First-principles data

DFT-PBE run on CdHgSSe [R3m], at 1 GPa finished: lowest zone-center optical phonon frequency (negative if imaginary) = 26.34 cm⁻¹